the gas-phase abstraction MoBr4 + CH3 → MoBr3 + CH3Br; transition-state theory with Eckart tunneling on PW6B95-D3(BJ)//ωB97X-D3(BJ) (remark: not checked against measurements); log₁₀[k_∞(100 °C)/(cm³ molec⁻¹ s⁻¹)] -14.1; log₁₀[k_∞(200 °C)/(cm³ molec⁻¹ s⁻¹)] -13.6; log₁₀[k_∞(300 °C)/(cm³ molec⁻¹ s⁻¹)] -13.3; log₁₀[k_∞(400 °C)/(cm³ molec⁻¹ s⁻¹)] -13.1
B20 RhSi (P213); HSE06 (remark: not checked against measurements); product of bulk resistivity and electron mean free path, ρ₀λ, for constant mean free path 93.4 ×10⁻¹⁶ Ω m²
the reaction SiHBr2* → SiBr2* + H* on Si-terminated hexagonal MoSi2(10-11); harmonic transition-state theory on r2SCAN+rVV10//rev-vdW-DF2 (remark: the same calculation in rev-vdW-DF2 missed its lab check on barriers; no saddle, as the path falls straight to the products); common logarithm of the rate constant of the back reaction in s⁻¹ per site, at 300 °C and unit coverages 6.7
a-In–Ga–Zn–O with cation ratio In:Ga:Zn = 1:2:1, 11 O atoms (those within 4 Å of the defect) at interstitial H (charge -1; as H on metal; nearest metals Zn at 1.7 Å, In at 2.0 Å, In at 2.6 Å, Zn at 3.0 Å and Ga at 3.1 Å); r2SCAN (remark: not checked against measurements; a learned potential made the glass; usually not the lowest form at this charge; without the cell's charged background, about 0.2 eV higher per unit of positive charge); average initial-state O 1s BE shift vs. the same atoms in the defect-free cell -0.14 eV